a mean-field microkinetic model on optB88-vdW//rev-vdW-DF2 (worse than guessing on published processes) gives PtSi deposition on the Si-terminated (011) face of PtSi (indexed with b < a < c) by thermal ALD with successive exposures to Pt(PF3)4, SiH4 and H2 (doses: 10 Pa for 2 s then 100 Pa for 10 s then 100 Pa for 10 s, with 5 s purges) (remark: this model missed its lab check; growth from the precursor alone may be false; its growth probably isn't truly self-limited; saturation is unsure, as dense layers rebuild the surface; unlimited, CVD-like growth from an endless supply of gas; the amount may depend on the film's assumed reach) a net number of Pt atoms deposited per unit area per cycle at 300 °C of 21 atoms/nm², a net number of Si atoms deposited per unit area per cycle at 300 °C of 21 atoms/nm², a net number of Pt atoms deposited per unit area per cycle at 400 °C of 75 atoms/nm² and a net number of Si atoms deposited per unit area per cycle at 400 °C of 75 atoms/nm².